{"compound": "Si diffusion along the Σ5(310)[001] STGB in fcc Cu", "method": "DFT-PBEsol", "remark": "the same calculation in r2SCAN missed its lab check", "activation energy for diffusion along [001] (including any defect formation energy) [eV]": 0.65, "activation energy for diffusion along [1-30] (including any defect formation energy) [eV]": 1.22, "activation energy in the easiest direction minus the bulk value [eV]": -1.22, "Qgb − Qv + E_seg (minimum over directions, E_seg < 0 for segregation) [eV]": -1.56}